BiGaTe (space group Pnma, no. 62) / HSE / calculated least direct gap 1.04 eV
Ni7PdSi8 (space group P-1, no. 2), (001)-oriented surface, NM calculation / r²SCAN / work function 4.79 eV
MnCu3 (space group Pm-3m, no. 221) / r2SCAN, with independent particles / film's extinction coefficient k at 365 nm 3.07 / film's refractive index n at 365 nm 1.52
Sc3Zr2In3 (space group P63/mcm), (0001) surface / r²SCAN / surface energy 1.30 J/m²
NbSe5 (space group P-1, no. 2) / vdW-DF3-opt2 / formation energy -0.42 eV per atom
LiHf3H8 (space group Pm-3m, no. 221) / r²SCAN / phonon-limited resistivity at 300 K along the best direction in r2SCAN 21.72 μΩ cm
K2BeSe2 (space group Ibam, no. 72), (110)-oriented surface / r²SCAN / surface energy 0.26 J/m²
Zr6CI12 (space group R-3, no. 148) / r²SCAN / net magnetic moment 0.00 μB per atom
Ba2La2Se5 (space group Cmce, no. 64) / a fit to the RPA's screening (on r2SCAN's bands) / inverse range of the screening 1.23 Å⁻¹
Ba4Zr3O10 (space group I4/mmm, no. 139) / HSE / formation energy -3.33 eV per atom
CaCu2 (space group Fd-3m, no. 227) / r²SCAN / net magnetic moment 0.00 μB per atom
Y2PtGe (space group P2_1/m, no. 11) / r²SCAN / formation energy -1.20 eV per atom
MgZr3Co8 (space group R3m, no. 160) / r²SCAN / net magnetic moment 0.74 μB per atom
Hg3GeO4 (space group P1, no. 1) / r2SCANh / electronic permittivity 4.32 / lowest optical vibration at Γ 27 cm⁻¹ / highest vibration at Γ, with the longitudinal shift 824 cm⁻¹
YTiNi (space group P4/nmm, no. 129) / r²SCAN / formation energy -0.31 eV per atom
Nb6InC4 (space group Cmcm, no. 63) / r²SCAN / net magnetic moment 0.00 μB per atom